Simulation summary

We ran hybrid DFT (HSE06) on a nearest-neighbor $\mathrm{Mg_{Ga}}$–$\mathrm{Zn_{Ga}}$ pair in beta-gallium oxide (global-minimum configuration found for each charge state) (remark: the spin is unsure; the supercell may bias an open shell's anisotropy; not checked against measurements) and found that its hydrostatic strain-induced shift in formation energy for charge state q = 0 at ΔV/V = -1.5% is 141 meV, its hydrostatic strain-induced shift in formation energy for charge state q = 0 at ΔV/V = +1.5% is -144 meV, its change in defect formation energy at -2% biaxial strain in the (001) plane for charge state 0 is 343 meV, its change in defect formation energy at +2% biaxial strain in the (001) plane for charge state 0 is -456 meV, its ΔE$_{f}$ (q = 0) at -1% strain under uniaxial stress along [100] is 92 meV and its ΔE$_{f}$ (q = 0) at +1% strain under uniaxial stress along [100] is -97 meV.
When the reaction Mo(PF3)6* → Mo(PF3)5* + PF3* on Mo(110) precovered with 6.8 NH per nm² (1.75 nm² cell) is calculated with r²SCAN+rVV10//rev-vdW-DF2 (remark: the same calculation in rev-vdW-DF2 missed its lab check on clean surfaces' barriers; only an estimate, as no saddle converged; the clean surface's value is doubtful), the transition-state destabilization relative to the clean surface, both energies referenced to the gas (positive = less stable) is 0.14 eV.
We ran harmonic transition-state theory on r²SCAN+rVV10//rev-vdW-DF2 on Al(N(CH$_{3}$)$_{2}$)2(EtCp)(a) → Al(N(CH$_{3}$)$_{2}$)(EtCp)(a) + N(CH$_{3}$)$_{2}$(a) on aluminum-terminated Ni$_{2}$Al$_{3}$(10$\bar{1}$1) (remark: the same calculation in rev-vdW-DF2 missed its lab check on barriers; an adsorbate's ring lies on the surface, and has nearly left its metal; the barrier may be far too high, as the path may not begin at the reactant's lowest pose) and found that its lg(k$_{fwd}$/s⁻¹) at 200 °C is 4.8, its lg(k$_{fwd}$/s⁻¹) at 300 °C is 6.4 and its lg(k$_{fwd}$/s⁻¹) at 400 °C is 7.5.
When an ordered monolayer of the carboxylic acid C19H38O2 (R-COOH → RCOO* + ½ H2, R = octadecyl) on clean Al(111) (packing density 4.15 molecules/nm², 2 per supercell) is calculated with BEEF-vdW on rev-vdW-DF2 geometries (remark: not checked against measurements), the bare-surface work function Φ$_{0}$ is 4.27 eV.
We ran DFT (r2SCAN) on C-doped Pca2₁ ZrO$_{2}$ with C substituting on 1.56% of the anion sublattice and compensating O vacancies on 1.56% of O sites (Zr$_{32}$CO$_{62}$ cell at its equilibrium lattice parameters) (remark: not checked against measurements) and found that its lattice constant a is 5.264 Å, its b-axis lattice constant is 5.093 Å and its unit-cell dimension along the c axis is 5.118 Å.
When gaseous AlMe(OMe)2 (name: dimethoxo(methyl)aluminium) is calculated with binary-encounter-Bethe (BEB) theory on G0W0 levels//ωB97X-D3(BJ) (remark: not checked against measurements), the total electron-impact ionization cross section at 100 eV is 15.3 Å², the total electron-impact ionization cross section at 200 eV is 12.3 Å², the total electron-impact ionization cross section at 500 eV is 7.30 Å² and the total electron-impact ionization cross section at 1000 eV is 4.44 Å².
When the point defect $\mathrm{W_{i}}$ in sapphire (alumina) (total magnetization (μB): 1 for q = +1, 0 for q = 0) is calculated with hybrid DFT (HSE06) (remark: such barriers missed their lab check, and real ones can be far lower), the ΔE$_{b}$ for electron capture, q = +1 (classical, from potential energy curves along the configuration coordinate) is 0.16 eV and the Marcus electron-capture barrier, q = +1 is 0.15 eV.
We ran ωB97M-V/C-PCM//B3LYP-D4 on the HF$_{2}$⁻ etching step breaking the Si-H bond of SiH-H on an edge of a ten-atom silicon cage cluster (H-capped, (100)-face-like), aqueous (associative attack at 1 molar etchant, with 3 more water molecules included explicitly) (remark: this method missed its lab check) and found that its G$_{rel}$ of the 1st TS (Si–F formation with 2-fold H transfer, 25 °C, separated reactants as reference) is 72.9 kJ/mol.
When an O atom (bonded to 2 Si at 1.56 to 1.65 Å with an angle of 172°; 4.4 Å from the defect's centre; 4.6 Å into the amorphous SiO2 from the interface) at an O vacancy (charge -2; 2.0 Å into the amorphous SiO2 from the interface) in a stack of SiO$_{2}$/4H-SiC(11$\bar{2}$0) interface is calculated with PBEsol ΔSCF on HSE06 geometries (remark: atoms' shifts narrowly missed their lab check; one small model of the interface; its carriers may lie in a trap of the stack's own; the defect has rebonded away from its first site), the final-state (screening) contribution to the O 1s binding energy shift relative to the same atom in the defect-free structure is -0.12 eV.
We ran DFT (r2SCAN) on an O atom (bonded to 3 Ga; 2.82 Å from the defect) at interstitial H (charge -1; as a hydroxyl; nearest metals Ga at 2.3 Å, Zn at 2.4 Å, Zn at 2.6 Å, Zn at 2.7 Å and Zn at 2.9 Å) in a-Ga-Zn-O (cation ratio Ga:Zn = 1:1) (remark: not checked against measurements; a learned potential made the glass; metals trap two of the electrons; without the cell's charged background, about 0.2 eV higher per unit of positive charge; with the core hole its sign may differ) and found that its O 1s binding energy shift in the initial-state approximation, relative to the O mean in the pristine film is 0.54 eV and its initial-state ΔBE(O 1s) vs. the same atom without the defect is 0.06 eV.
We ran ωB97M-V//ωB97X-D3(BJ) on the metathesis reaction BHBr$_{2}$ + SiH$_{4}$ → BH$_{2}$Br + SiH$_{3}$Br in the gas phase and found that its Eckart transmission coefficient for the highest-energy transition state at 100 °C is 1.1, its Eckart transmission coefficient for the highest-energy transition state at 200 °C is 1, its Eckart transmission coefficient for the highest-energy transition state at 300 °C is 1 and its Eckart transmission coefficient for the highest-energy transition state at 400 °C is 1.
We ran DFT (PBEsol) on the band of the O-H stretch of OH bonded to Si (one mode per cell) at the reacting site before the step B-O-H* + HfCl4 → B-O-HfCl3* + HCl (earlier: BCl3 binds at O-H and loses Cl as HCl, then H2O replaces the grafted group's Cl with OH, releasing HCl (twice)) on α-cristobalite SiO2(101) with 4.9 single silanols per nm² (1.6 nm² cell) (remark: such values missed their lab check in r2SCAN+rVV10) and found that its vibrational frequency in the harmonic approximation is 3655 cm^-1.
We ran r²SCAN on HSE06 geometries on Mn on Ga's site next to S on N's site in wurtzite GaN (P63mc) (charge +1, spin 2, about Cs symmetry, nucleus: Ga with 4 N at 1.92 to 1.97 Å, 2.87 Å from the atom with the most spin, mean of 2 alike) (remark: the isotropic part lacks core polarization; in a test radical the isotropic part was over 25% off the all-electron value) and found that its gallium-69 contact hyperfine constant is 14.0 MHz and its Ga-69 dipolar hyperfine constant A$_{dip}$ (A∥ = A$_{iso}$ + 2A_dip) is 1.07 MHz.
When a nearest-neighbor $\mathrm{As_{C}}$–$\mathrm{C_{i}}$ pair in C (carbon) (Fd$\bar{3}$m, No. 227) (charge +2, spin 1/2, about Cs symmetry, nucleus: C with 3 C at 1.40 to 1.49 Å and 1 As at 1.82 Å, 2.15 Å from the atom with the most spin) is calculated with hybrid DFT (HSE06), the ¹³C Fermi contact term a is 78.2 MHz, the b(¹³C) (where A∥ = a + 2b) is 11.1 MHz, the spin density integrated over the atom's Voronoi cell is 0.086 electrons, the spin-up minus spin-down s occupation in the atom's PAW sphere is 0.012 electrons and the local p-channel spin population (PAW-sphere projection) is 0.057 electrons.
When H elimination from cyclo[C(CH$_{2}$CH$_{3}$)CH$_{2}$CH$_{2}$CHCH]* giving EtCpH* + H* on Ir(100) (EtCpH: 1-ethylcyclopentadiene) is calculated with RPBE//rev-vdW-DF2, the forward barrier E$_{a}$,fwd, referenced to the adsorbed reactant is 0.19 eV.
When gaseous Pt(CO)3(SMe2) (name: tricarbonyl(dimethyl sulfide)platinum) is calculated with ωB97X-D3(BJ), the Hirshfeld charge of the platinum atom is 0.09 e, the lowest carbonyl ligand Hirshfeld charge q(CO) is -0.09 e, the highest net charge on an individual carbonyl ligand from Hirshfeld population analysis is -0.07 e and the Hirshfeld charge on the dimethyl sulphide ligand is 0.16 e.
We ran DFT (r2SCAN) on a Ga atom (bonded to 4 O; 3.84 Å from the defect) at an O vacancy with one H 2.4 Å away (charge -1; as H on metal; the missing O was bonded to 2 Ga and 1 Zn; the metals nearest to the vacant site are Ga at 1.5 Å, Zn at 1.7 Å, Ga at 2.1 Å, Ga at 2.6 Å and Ga at 2.9 Å) in amorphous Ga-Zn oxide (Ga:Zn = 5:1) (remark: not checked against measurements; a learned potential made the glass; metals trap two of the electrons; without the cell's charged background, about 0.2 eV higher per unit of positive charge; with the core hole its sign may differ) and found that its Ga 1s binding energy shift in the initial-state approximation, relative to the Ga mean in the pristine film is -0.24 eV and its initial-state ΔBE(Ga 1s) vs. the same atom without the defect is 0.03 eV.
We ran r²SCAN+rVV10 on rs-ZnO with 8.33 cation% Li and 8.33 cation% Sc (fully relaxed, single Zn$_{40}$Li$_{4}$Sc$_{4}$O$_{48}$ SQS) and found that its volume per cation site is 19.35 Å³.
We ran DFT (r2SCAN) on an O atom (bonded to 1 In, 1 Ga and 1 Zn; 3.35 Å from the defect) at an O vacancy holding one H (charge +1; as H on metal; the missing O was bonded to 1 In and 2 Zn; nearest metals Zn at 1.8 Å, In at 2.0 Å, Zn at 2.6 Å, Zn at 3.4 Å and Zn at 3.4 Å) in In-Ga-Zn oxide (amorphous, 2:1:3 metal atomic ratio) (remark: such values missed their lab check; a learned potential made the glass) and found that its C_Q(¹⁷O) is 4.28 MHz and its quadrupolar asymmetry parameter η$_{Q}$ is 0.62.
When gaseous CH2 (name: methylene) is calculated with binary-encounter-Bethe (BEB) theory on G0W0 levels//ωB97X-D3(BJ) (remark: not checked against measurements), the total electron-impact ionization cross section at 12 eV is 0.131 Å², the total electron-impact ionization cross section at 15 eV is 0.457 Å², the total electron-impact ionization cross section at 20 eV is 1.05 Å², the total electron-impact ionization cross section at 30 eV is 2.01 Å², the total electron-impact ionization cross section at 50 eV is 2.76 Å² and the total electron-impact ionization cross section at 70 eV is 2.90 Å².
When the ligand transfer F* + BCl3 → Cl* + BFCl2, which hands Cl to a top Zr atom (originally bonded to 5 F and 3 O; already with 1 Cl in place of as many F) on F-covered monoclinic ZrO$_{2}$($\bar{1}$11), 18.0 F atoms/nm² (simulation cell with a 1.33 nm² cross-section parallel to the surface) is calculated with HSE06-D3(BJ)//r²SCAN+rVV10 (remark: not checked against measurements; a surface atom is also pulled from its site; the starting surface has a lower form; the surface is metastable, as it has a lower form), the energy change from the separated reactants to the products as adsorbed, desorption not included is -0.27 eV.
We ran r²SCAN+rVV10 on tetragonal SrTiO$_{3}$(001) (TiO$_{2}$ termination), clean at the outset, carrying 2.5 adsorbed HBr per nm² (simulation cell with a 1.21 nm² cross-section parallel to the surface) (remark: a rebuilt layer, which a real surface needn't reach; from a provisional projection) and found that its mean H-O ICOHP for added H bonded to 1 O is -9.00 eV and its ICOBI bond index of the H–O bonds, averaged over added H with O coordination number 1 is 0.74.
We ran hybrid DFT (HSE06) on an O vacancy in amorphous InGaZnO4 (cooled at 3 K/ps) (31 sampled sites that can trap electrons, Fermi level at the conduction band minimum) (remark: a learned potential made the glass; not checked against measurements) and found that its share of sites most stable in charge state 0 is 35 %.
We ran PBE0-D3(BJ) on r²SCAN+rVV10 geometries on the reaction Si-H + HCl → Si-Cl + H2 of one molecule with one Si-H bond in hydrogenated amorphous Si network (H$_{12}$Si$_{108}$) in which 10% of the atoms are H (chosen typical bond 1.49 Å, attacked Si 2×H + 2×Si, leaving H 1×Si) (remark: a learned potential made the glass) and found that its theoretical zone-centre energy gap of the cell prior to the molecule's arrival is 2.33 eV, its theoretical Γ–Γ gap of the periodic cell at the reactant-complex geometry is 2.32 eV, its theoretical E$_{LUMO}$ − E$_{HOMO}$ at Γ for the TS cell is 2.31 eV and its theoretical band gap E$_{g}$ of the simulation cell (Γ point, product) is 2.31 eV.
When cleavage along a (111) plane decorated with H interstitials in Rh (rhodium) (Fm$\bar{3}$m, No. 225) (5.33 H atoms/nm² (1 per 3 primitive surface cells), charge-neutral supercell, cleaved between atomic layers 2.19 Å apart) is calculated with DFT (r2SCAN) (remark: r2SCAN probably overstates the clean faces' magnetism), the normal traction T$_{n}$ at rigid opening δ = 0.25 Å is 26.3 GPa, the normal traction T$_{n}$ at rigid opening δ = 0.45 Å is 31.0 GPa, the normal traction T$_{n}$ at rigid opening δ = 0.65 Å is 29.0 GPa, the normal traction T$_{n}$ at rigid opening δ = 0.9 Å is 23.4 GPa, the normal traction T$_{n}$ at rigid opening δ = 1.4 Å is 12.5 GPa and the normal traction T$_{n}$ at rigid opening δ = 2.2 Å is 3.87 GPa.
We ran DFT (r2SCAN) on N on O's site next to interstitial H in HfO2 (Pca21) (charge +2, at a 3-fold site of O, C1 symmetry) and found that its H...O separation between the hydrogen of the defect and the closest acceptor it points towards is 2.2 Å, its d(N–H) at the defect is 1.017 Å and its net integrated spin magnetization is 0 Bohr magnetons.
When the defect pair of copper and off-center chlorine, each replacing one ruthenium atom, in Ru (ruthenium) (P6$_{3}$/mmc, No. 194) (supercell of 96 sites, pair distance 3.50 Å, ideal sites 3.79 Å apart, 2 shared host neighbours, Cl with 3 neighbouring Ru) is calculated with DFT (r2SCAN), the nearest Cl–Ru separation is 2.29 Å and the displacement of Cl from the ideal lattice site is 0.56 Å.
We ran DD-PBE0 on HSE06 geometries on a nearest-neighbor $\mathrm{Al_{In}}$–$\mathrm{Mo_{In}}$ pair in c-indium oxide (charge +1, spin 1, on the In site with 6 O at a mean 2.18 Å and the In site with 6 O at a mean 2.19 Å, about C1 symmetry, nucleus: In with 6 O at 2.11 to 2.28 Å, 3.37 Å from the atom with the most spin) and found that its ¹¹⁵In nuclear quadrupole coupling constant is -97.3 MHz and its spin density integrated over the atom's Voronoi cell is 0.006 electrons.
When a parallel-plate capacitor of wurtzite-type Al$_{0.67}$Sc$_{0.33}$N(0001) with both Pt(111) plates grounded (8 cation planes thick, ordered alloy with zigzag chains of the rarer cation, fcc Pt strained to fit the film, abrupt single-domain model, with Ta in place of the metal of the electrode's first plane at its top interface) is calculated with RPBE on r²SCAN+rVV10 geometries (remark: not checked against measurements; an electrode reconstructed), the difference in electron barrier height averaged over both contacts (upward minus downward polarisation) is 0.28 eV and the net energy change on reversing the polarization from down to up is 2.24 J/m^2.
When the reaction Si-N + HCl → Si-Cl + H-N of one molecule with one Si-N bond in hydrogenated amorphous silicon carbonitride (SiCN:H) with 21% H (modelled as Si46N32C26H28) (at the bond with the lowest transition state found) is calculated with r²SCAN+rVV10 (remark: barely checked against measurements; the glass is a bond-switching model; this glass's gap and easiest reactions may be those of defects; probably about 0.2 eV too low, to judge by coupled cluster on molecules; the molecule may have easier ways to react; the attacked bond doesn't fully break), the transition-state energy above the molecule's lowest state beside the bond is 0.17 eV.
When an O atom (bonded to 1 In and 2 Ga; 3.20 Å from the defect) at an O vacancy (charge 0; the missing O was bonded to 1 In and 2 Ga; nearest metals Ga at 1.4 Å, Ga at 1.5 Å, In at 3.3 Å, In at 3.4 Å and Ga at 3.5 Å) in In-Ga-Zn oxide (amorphous, 1:2:1 metal atomic ratio) is calculated with DFT (r2SCAN) (remark: not checked against measurements; a learned potential made the glass; includes a lasting rearrangement of the glass; with the core hole its sign may differ), the O 1s binding energy shift in the initial-state approximation, relative to the O mean in the pristine film is -0.44 eV and the initial-state ΔBE(O 1s) vs. the same atom without the defect is -0.14 eV.
When OH⁻-induced cleavage of the Si-C bond of SiF$_{3}$-C$_{6}$H$_{5}$ in water (cluster model of an as-deposited or plasma-treated low-k film) (associative attack at 1 molar etchant, with 3 more water molecules included explicitly) is calculated with r²SCAN-D4/SMD//B3LYP-D4 (remark: this method missed its lab check; the change with temperature is unreliable), the log10(k$_{Eyring}$/s⁻¹) per bond at 80 °C with 1 mol/L etchant is -4.1.